amorphous 1:1:4 indium-gallium-zinc oxide, Zn atom (bonded to 4 O; to 5 O without the defect; 3.51 Å from the defect) at an O vacancy (charge +2; the missing O was bonded to 1 Ga and 3 Zn; nearest metals Zn at 1.8 Å, Zn at 2.3 Å, Zn at 2.3 Å, Ga at 2.3 Å and Ga at 3.2 Å); DFT (r2SCAN) (remark: such values missed their lab check; a learned potential made the glass; includes a lasting rearrangement of the glass); zinc-67 quadrupolar coupling C_Q -10.2 MHz; asymmetry parameter η of the electric field gradient tensor 0.11
InGaZnO$_{4}$ (amorphous, low density, 5.53 g/cm³), Zn atom (bonded to 4 O; 3.77 Å from the defect) at an O vacancy holding one H (charge -1; as H on metal; the missing O was bonded to 3 In and 1 Zn; nearest metals In at 1.7 Å, Zn at 2.0 Å, In at 2.5 Å, In at 2.7 Å and In at 2.8 Å); DFT (r2SCAN) (remark: such values missed their lab check; a learned potential made the glass; it may ionize in a larger cell; metals trap two of the electrons, and in HSE06 such forms are almost never as stable as charge +1; the sign means little, as η is near 1); zinc-67 quadrupolar coupling C_Q -21.0 MHz; asymmetry parameter η of the electric field gradient tensor 0.92